{"formula": "Pb2ZrTiO6", "sg": "R3m, rhombohedral", "case": "substitutional Se on the O site (SeO), site 9b, coordination Ti ×1, Zr ×1, d_avg = 2.05 Å, growth conditions minimizing the defect's E_form, μ_Se − μ_Se(element) = -0.32 eV, μ_O − μ_O(element) = -1.47 eV", "xc": "r2SCAN with HSE06 band edges", "remark": "a lower state may be missing; not checked against measurements", "formation energy (E_F = E_g/2) [eV]": 3.31}
{"formula": "InAl3As4", "sg": "P-43m", "case": "C on As's site, an ordered alloy, with the pure elements as reservoirs", "xc": "DFT-HSE06", "remark": "not checked against measurements", "formation energy (E_F = E_g/2) [eV]": 2.26, "stable charge state q at midgap E_F [e]": -1, "defect formation energy at the valence band maximum (q = -1) [eV]": 3.34}
{"formula": "ferroelectric LiTaO3", "sg": "R3c, rhombohedral", "case": "substitutional Pd on the Li site (PdLi), μ_i = μ_i(pure element) for every species", "xc": "rev-vdW-DF2 with HSE06 band edges", "remark": "not checked against measurements", "formation energy (E_F = E_g/2) [eV]": 4.91, "stable charge state q at midgap E_F [e]": 1}
{"formula": "wurtzite AlN", "case": "substitutional K on the Al site (KAl), μ_i = μ_i(pure element) for every species", "xc": "DFT-HSE06", "remark": "not checked against measurements", "formation energy (E_F = E_g/2) [eV]": 8.07, "stable charge state q at midgap E_F [e]": -2, "defect formation energy at the valence band maximum (q = +2) [eV]": 8.22, "defect formation energy at the valence band maximum (q = +1) [eV]": 8.75, "defect formation energy at the valence band maximum (q = 0) [eV]": 9.88, "defect formation energy at the valence band maximum (q = -1) [eV]": 11.57}
{"formula": "GaAl3P4", "sg": "P-43m", "case": "Ir on Ga's site, an ordered alloy, with the pure elements as reservoirs", "xc": "DFT-HSE06", "remark": "a hybrid suits this metal reservoir poorly; not checked against measurements", "formation energy (E_F = E_g/2) [eV]": 2.29, "stable charge state q at midgap E_F [e]": 0.00, "defect formation energy at the valence band maximum (q = +2) [eV]": 1.09, "defect formation energy at the valence band maximum (q = +1) [eV]": 1.37, "defect formation energy at the valence band maximum (q = 0) [eV]": 2.29, "defect formation energy at the valence band maximum (q = -1) [eV]": 3.68}
{"formula": "sphalerite ZnSe", "case": "substitutional Mn on the Zn site (MnZn), μ_i = μ_i(pure element) for every species", "xc": "r2SCAN with HSE06 band edges", "remark": "not checked against measurements", "formation energy (E_F = E_g/2) [eV]": -0.21, "stable charge state q at midgap E_F [e]": 0.00}
{"formula": "rhombohedral BaTiO3", "case": "Cr interstitial (Cr(i)), μ_i = μ_i(pure element) for every species", "xc": "DFT-HSE06", "remark": "a lower state may be missing; a hybrid suits this metal reservoir poorly; not checked against measurements", "formation energy (E_F = E_g/2) [eV]": 0.78, "stable charge state q at midgap E_F [e]": 2, "defect formation energy at the valence band maximum (q = +5) [eV]": -6.43, "defect formation energy at the valence band maximum (q = +3) [eV]": -5.12, "defect formation energy at the valence band maximum (q = +2) [eV]": -3.38, "defect formation energy at the valence band maximum (q = 0) [eV]": 4.01}
{"formula": "In3AlAs4", "sg": "P-43m, cubic", "case": "Au interstitial (Au(i)), ordered alloy, elemental reference states for all atomic chemical potentials", "xc": "DFT-HSE06", "remark": "a lower state may be missing; not checked against measurements", "formation energy (E_F = E_g/2) [eV]": 1.49, "stable charge state q at midgap E_F [e]": 1, "defect formation energy at the valence band maximum (q = +1) [eV]": 0.97}